Calculated properties

With HSE06 hybrid DFT, we obtain for rhombohedral zinc silicon nitride (R3m) a computed E$_{gap}$ of 1.96 eV.